DFT results

Formula, Symmetry, Case, Method, Remark, Result
Dy-doped monoclinic ZrO2 (P21/c) with Dy on 18.8% of cation sites and charge-compensating vacancies on 4.69% of O sites, -, "zero pressure, one Zr26Dy6O61 SQS", HSE06, not checked against measurements; 4f levels left out, calculated band-gap energy (counting any defect levels) 5.2 eV
PdGa5, I4/mcm, r2SCAN structure, LAK, -, ⟨vF⟩ 10.2 ×10⁵ m/s
"Si(100)-(2×1), with one H on each dimer atom", -, "reaction Si-H* + MoCl5 → Si-MoCl4* + HCl (ligand exchange on a hydrogen-ended surface), 1.18 nm² cell", rev-vdW-DF2//r²SCAN+rVV10, not checked against measurements, "adsorption energy before reaction (negative if bound) -0.71 eV; net reaction energy including product desorption, from separated reactants to separated products -0.27 eV; reaction energy ΔE, separated reactants → adsorbed products (before desorption) -0.42 eV; energy of desorption of the gaseous product 0.15 eV"
Ge in place of one Ni atom 0.3 Å below the Ni/Si-terminated NiSi(111) surface, -, axes b < a < c, BEEF-vdW on rescaled rev-vdW-DF2 geometries, the same calculation in rev-vdW-DF2 missed its lab check on pure metals, "E_sub (Ge from Ge(s), Ni to FM Ni(s)) 1.06 eV; solute segregation energy (zero at the corresponding site 4.0 Å deep, negative where this site is more stable) -1.86 eV"
CH3CCH on the Si-terminated (10-12) surface of TaSi2, -, -, optB88-vdW//rev-vdW-DF2, the same calculation in rev-vdW-DF2 missed its lab check on binding energies, "ΔG_ads (harmonic approximation, 200 °C, 10 Pa) -1.10 eV; ΔG_ads (harmonic approximation, 300 °C, 10 Pa) -0.83 eV; ΔG_ads (harmonic approximation, 400 °C, 10 Pa) -0.56 eV"
copper dialuminide, I4/mcm, "migration of the oxygen interstitial, along [001], where transport is fastest, 1 bar O2 atmosphere, treated as an ideal dilute solution without compound formation", RPBE + harmonic transition-state theory on rescaled r²SCAN geometries and vibrations, "not checked against measurements; beyond the dilute limit, so only a formal value", "log10 P (permeability in atoms/m/s, T = 100 °C) 47.3; log10 P (permeability in atoms/m/s, T = 400 °C) 34.2; log10 P (permeability in atoms/m/s, T = 800 °C) 28.1"
o-hafnium oxide, Pca21, "complex of silicon replacing hafnium and a hydrogen interstitial, lowest-energy configuration for each charge state", DD-r²SCAN, not checked against measurements, "relaxation volume at charge +1, Fermi level at the top of the valence band -1.8 Å^3; relaxation volume ΔV_rel of the +1 charge state, Fermi energy at the conduction band edge 0.1 Å^3; rate of change of the formation energy with equibiaxial tensile strain in (001), charge +1, Fermi level at the top of the valence band 20 meV/%; dE^f/dε under [100] uniaxial tension, charge state +1, EF = EV -115 meV/%"
gaseous AuBr3⁻, -, "doublet, anion of: gold tribromide", ωB97X-D3(BJ), -, charge on the Au atom from Hirshfeld population analysis (HPA) 0.22 e; min. signed Hirshfeld charge on one Br atom -0.43 e; most positive bromine Hirshfeld atomic charge -0.37 e; Hirshfeld Nα − Nβ for the Au atom 0.42; minimum Hirshfeld spin population on any Br atom 0.10; highest Hirshfeld-partitioned spin population at a single Br center 0.37
hexagonal 2H-WS2 (P63/mmc) with S sites 1% occupied by P (3.7×10²⁰ dopants/cm³), -, regular array of neutral impurities in a bulk layered crystal clamped at its undoped r2SCAN+rVV10 lattice, r²SCAN on r²SCAN+rVV10 geometries, the same calculation in HSE06 missed its lab check, spin-orbit-induced change in the Drude effective mass of the dopant-free host with the same number of holes in rigid bands 0.0 %
RP-type layered perovskite Ba2TiO4, -, "(001) film at +2% biaxial strain, space group Cmcm, the ideal Ruddlesden-Popper cell's axes a ≤ b", PBEsol, the same calculation in PBEsol on the r2SCAN+rVV10 structure missed its lab check, a-axis high-frequency permittivity ε∞ 4.97; high-frequency dielectric constant along b 4.97; ε∞ (E ∥ c) 5.00
α-cristobalite SiO2(101) surface with 2.4 OSi(CH3)3 and 2.4 OH groups per nm², -, "surface C atom (bonded to 3 H, and to O of the adsorbate; 1.5 Å below the adsorbate-free surface's top heavy atom) beside reacted atomic O (turned into CH3O (with CH3 from the slab, on Si)), surface concentration Γ = 0.61 nm⁻²", r²SCAN on r²SCAN+rVV10 geometries, one of several forms of this termination; other products may be lower, atoms-in-molecules (AIM) charge on C in the ground state 0.48 e; q_Bader(C) with the core hole (hole charge included) -0.59 e
the reaction AlH2(N(CH3)3)* → AlH2* + N(CH3)3* on Al-terminated γ-TiAl(110), -, -, r²SCAN+rVV10//rev-vdW-DF2, the same calculation in rev-vdW-DF2 missed its lab check; the slab's lower magnetic state isn't used, "ETS − EIS, with the adsorbed reactant as initial state 0.71 eV"
amorphous InGaZnO4 with 6.9 OH groups per square nanometer, -, "reaction O-H* + O-SiHCl2* → (O)2SiHCl* + HCl (later ligand exchange; following O-H* + SiHCl3 → O-SiHCl2* + HCl; the grafted Si is bonded to one O of the surface), 1.16 nm² slab cell", rev-vdW-DF2//r²SCAN+rVV10, not checked against measurements; may be largely strain; one patch of a glass that a learned potential made, "reaction energy ΔEr to the isolated products 0.24 eV; E_rxn, adsorbed final state, no desorption -0.20 eV; energy of desorption of the gaseous product 0.44 eV"
In-Zn-O in the amorphous phase (In:Zn at. ratio 1:3), -, "Zn atom (neighbours O at 1.97, 1.98, 1.99 and 2.04 Å; H at 1.76 Å; nearest metal Zn at 2.77 Å; 1.76 Å from the defect) at interstitial H (charge 0; as H on metal; nearest metals Zn at 1.8 Å, Zn at 1.8 Å, Zn at 2.4 Å, Zn at 3.0 Å and Zn at 3.1 Å)", HSE06 on r²SCAN geometries, a learned potential made the glass; the structure isn't a minimum in HSE06; this form is never the stable one in HSE06, s-orbital spin population in the atom's PAW sphere -0.013 electrons; p-electron spin moment of the atom within its PAW sphere -0.005 electrons; d-orbital spin population in the atom's PAW sphere 0.071 electrons
hydrolytic Si–N scission mediated by aqueous NH3 in a Si(OH)3-NH2 cluster representing silicon nitride, -, "1 M etchant, 3 more waters treated explicitly, associative channel", ωB97M-V/SMD//B3LYP-D4, this method missed its lab check, "ΔE_elec of the reactant complex vs. separated reactants -49.3 kJ mol⁻¹; ΔE_elec of TS1 (Si–O formation, H transfer) vs. separated reactants -16.0 kJ mol⁻¹; electronic energy change from the separated reactants to the first intermediate (adduct) -55.7 kJ mol⁻¹; electronic energy of TS2 (H transfer) relative to the separated reactants -55.9 kJ mol⁻¹; E_elec rel. to isolated reactants (2nd intermediate, adduct) -80.6 kJ mol⁻¹; ΔE(TS3, Si–N cleavage) relative to isolated reactants -55.0 kJ mol⁻¹"
AlN(0001) with 75% NH2 and 25% NH3 on the top-layer Al sites, -, "surface Al atom (bonded to 3 N, and to Cl of the adsorbate; 1.9 Å below the adsorbate-free surface's top heavy atom) beside reacted Si2Cl6 (split into Cl5H2NSi2 (with NH2 from the slab, with no bond to the surface) and Cl (on Al)), surface concentration Γ = 1.00 nm⁻²", PBEsol ΔSCF on r²SCAN+rVV10 geometries, "its lab check passed, but had no case like this; the slab has an unscreened polarization field; the slab's own field lowers the top's lines by roughly 0.55 eV against the substrate's; other products may be lower", ΔEB(Al 2p3/2) relative to the substrate line 0.11 eV